Computed values

Cu1 Lu1 Si1 (space group #194) by hybrid DFT (HSE06) => DOS near EF (about ±0.4 eV) 0.232 states/eV per atom
As4 Ga3 In3 P2 (space group #1), neutral missing As atom (site 3 of 4), 24-atom host supercell, chemical potentials taken from the elemental phases by r2SCAN+D4+SOC (remark: doubtful: it includes the strain energy of another functional's geometry) => energy of formation 2.52 eV
Al1 Ga1 Se3, neutral missing Se atom (next to 2 Al and 1 Ga) in a sheet, supercell of 60 atoms by DFT (r2SCAN) => thickness between the outermost atoms 7.243 Å, mean outward NN displacement Δr around the defect -0.040 Å, largest displacement magnitude among host-lattice atoms 0.648 Å
O6 Pt1 Ra2 Sc1 (space group #225), neutral missing O atom, supercell of 40 atoms by DFT (PBEsol) => DOS near EF (about ±0.4 eV) 0.582 states/eV per atom
Ag3 Cu1 Se8 Zn2 Zr2 (space group #5) by hybrid DFT (HSE06) => calculated VBM–CBM gap 1.75 eV
HfSnO4 (space group Pnc2) by MACE-MPA-0 (machine-learned potential) => energy relative to the composition-weighted average of SnO₂ and HfO₂ in their Pbcn forms 30.80 meV per atom
Cd2 Pd1 Pt3 Y2 (space group #8) by PET-MAD-S 1.6 (machine-learned potential) => average volume per atom 20.0 Å3/atom
CsTiO6I (space group P312), (11-20) surface, 7.8 Å film by vdW-DF2 (remark: doubtful: it includes the strain energy of another functional's geometry) => surface energy per unit area 0.55 J/m²
Pd1 S6 Ti2 (space group #2), 2D slab, 3 monolayers by rVV10 => calculated VBM–CBM gap 0.33 eV
I2 Mg2 Se1, 2D slab by TASK => ionization energy 6.61 eV
PbSn4S5 (space group I4), (100) surface, 9.1 Å film by hybrid DFT (HSE06) => calculated lowest direct bandgap 1.736 eV
Hf4 Sc3 Zr4 (110) (space group #71), d_slab = 7.7 Å by r2SCAN+SOC (remark: doubtful: it includes the strain energy of another functional's geometry) => surface energy per unit area 1.62 J/m²
Rh2 Sn1 Ti1 (space group #139) by hybrid DFT (HSE06) (remark: doubtful: the average over energy may be far from the value at the Fermi level itself, and can even change the other way) => DOS near EF (about ±0.4 eV) 0.238 states/eV per atom
Fe2 Pb3 V1 (space group #65) by PET-OMat-S (machine-learned potential) => E_f 0.35 eV atom⁻¹
C3 N2 Zr8 (space group #12), O dopant on a C site (site 2 of 2), substituted fraction x = 1/6 by DFT (r2SCAN) => a 11.39 Å, lattice parameter b 6.575 Å, unit-cell edge length c 5.716 Å, mean distance between the dopant and its 6 nearest neighbours 2.296 Å, per-atom volume change ΔV/V0 -1.084 %
Ga2 Rh3 V1 (space group #123), Zn dopant on a Ga site, substituted fraction x = 1/8 by hybrid DFT (HSE06) => DOS near EF (about ±0.4 eV) 0.396 states/eV per atom
Nb3 O6 Zr1 (space group #148), vanadium dopant on a Zr site, substituted fraction x = 1/4 by DFT (r2SCAN) (remark: doubtful: the moment doesn't fit the electron count, so bands are partly filled on this k-mesh) => net spin magnetization integrated over the cell 1.222 Bohr magnetons, maximum local spin moment 1.537 Bohr magnetons
Au1 Sc1 Sn1 (101̄0) (space group #186), d_slab = 7.8 Å by r2SCAN+D3(BJ)-ATM => vacuum work function 4.50 eV
Ca1 Pt2 Si1 Zn1 (space group #129), neutral missing Zn atom, supercell of 30 atoms by optB88-vdW => DOS near EF (about ±0.4 eV) 0.451 states/eV per atom
Ba4 O15 Sr1 Ta4 (space group #164) by DFT (PBEsol) => average volume per atom 14.0 Å3/atom
N2 Na1 Ta1 (space group #122), neutral Ta self-interstitial, supercell of 32 atoms by r2SCAN+D3(BJ)-ATM => calculated widest gap in the density of states around EF 1.318 eV, calculated energy gap between occupied and unoccupied states 0.000 eV
Ba1 H4 O4 P2 (space group #13), neutral missing Ba atom, supercell of 44 atoms by r2SCAN+D3(BJ) => mean outward NN displacement Δr around the defect 0.428 Å, largest displacement magnitude among host-lattice atoms 0.554 Å
Co2 Pt1 (001) (space group #141), d_slab = 5.5 Å by PET-OMat-S (machine-learned potential) => surface energy per unit area 1.98 J/m²
Cu9 Pd2 Rh1 (space group #123), Zn dopant on a Pd site, substituted fraction x = 1/8 by DFT (r2SCAN) => energy of substitution -0.13 eV